compound & space group & case & theory & average isomer shift relative to InSb [mm/s] \\
\hline
Ba$_{2}$Ag$_{4}$SnSb$_{3}$ & P$\bar{4}$m2 & Sb-121 Mossbauer data & r²SCAN+rVV10 & 0.49 \\
Hf$_{2}$CoIrSb$_{2}$ & Pm & Sb-121 Mossbauer data & r²SCAN & 2.97 \\
Bi$_{4}$Sb$_{3}$Te & Pm & Sb-121 Mossbauer data & r²SCAN+rVV10 & -1.81 \\
Pd3CuSb8 & R-3 & 121Sb Mössbauer spectrum & r²SCAN & -1.38 \\
Hf$_{2}$TiPt$_{4}$Sb$_{4}$ & I$\bar{4}$2m & Sb-121 Mossbauer data & r²SCAN & 1.81 \\
Zr2InSb3 & P-4m2 & 121Sb Mössbauer spectrum & r²SCAN & 0.55 \\
ScTaCo$_{2}$Sb$_{2}$ & Pmn2$_{1}$ & Sb-121 Mossbauer data & r²SCAN & 2.96 \\
KSb$_{2}$(PO$_{4}$)(SO$_{4}$)$_{2}$ & P$\bar{1}$ & Sb-121 Mossbauer data & r²SCAN & -7.74 \\
Hf$_{4}$NiCuSb$_{2}$ & Pm & Sb-121 Mossbauer data & r²SCAN & 2.45 \\
La$_{2}$NiCu$_{3}$Sb$_{4}$ & P$\bar{4}$m2 & Sb-121 Mossbauer data & r²SCAN & 0.63 \\
CsSb$_{2}$Cl$_{7}$ & P$\bar{1}$ & Sb-121 Mossbauer data & r²SCAN+rVV10 & -7.63 \\
BaSn$_{3}$Sb$_{2}$ & C2/m & Sb-121 Mossbauer data & r²SCAN+rVV10 & -0.53 \\
Sb$_{3}$SeS$_{3}$ & P$\bar{1}$ & Sb-121 Mossbauer data & r²SCAN+rVV10 & -5.07 \\
Na2Al2Sb3 & P21/c & 121Sb Mössbauer spectrum & r²SCAN+rVV10 & 0.47 \\
Sr$_{2}$Ca$_{4}$Sb$_{3}$F$_{2}$ & I4/mmm & Sb-121 Mossbauer data & r²SCAN+rVV10 & 1.79 \\
GaSb3(PO4)6 & R3 & 121Sb Mössbauer spectrum & r²SCAN & 9.85 \\
SrCu$_{6}$Sb$_{4}$ & P$\bar{6}$ & Sb-121 Mossbauer data & r²SCAN & -0.53 \\
NbSb$_{3}$(PO$_{4}$)$_{6}$ & R3 & Sb-121 Mossbauer data & r²SCAN & 2.37 \\
Ba$_{2}$CaPd$_{4}$Sb$_{3}$ & P$\bar{4}$m2 & Sb-121 Mossbauer data & r²SCAN+rVV10 & 1.40 \\
Bi$_{5}$Sb$_{3}$ & Cm & Sb-121 Mossbauer data & r²SCAN+rVV10 & -2.07 \\
La$_{2}$Pt$_{3}$CuSb$_{4}$ & P$\bar{4}$m2 & Sb-121 Mossbauer data & r²SCAN & 0.92 \\
MgNb$_{2}$Ir$_{3}$Sb$_{3}$ & Cc & Sb-121 Mossbauer data & r²SCAN & 2.74 \\
La2NiPt4Sb3 & P-4m2 & 121Sb Mössbauer spectrum & r²SCAN & 2.19 \\
Sb$_{2}$(SO$_{4}$)$_{3}$ & P2$_{1}$/c & Sb-121 Mossbauer data & r²SCAN & -9.12 \\